Calculated properties

1. AgSc3As2Se2 (space group P-4m2), fixed AgAl3As2Se2 cell: WC computed smallest direct gap 0.796 eV
2. LiMgP (space group R-3m): r2SCANh computed smallest direct gap 2.951 eV
3. CsMgBeBr5 (space group P1), on the lattice of CsMgBeCl5: DFT (PBEsol) computed smallest direct gap 4.289 eV
4. GaGe3C3N (space group Pm): HSE06 hybrid DFT computed smallest direct gap 3.547 eV
5. In2AlBN4 (space group I-4), +2% uniaxial strain along [110], other dimensions held: LAK computed smallest direct gap 2.002 eV
6. Sr2SbSnBi (space group P21/m): HISS computed smallest direct gap 0.515 eV
7. Mg2Hg4Se5S (space group Cm), +1.5% biaxial strain in the (100) plane: r2SCAN meta-GGA computed smallest direct gap 0.596 eV
8. CO2 (space group Pa-3): DD-RSH-CAM computed smallest direct gap 12.67 eV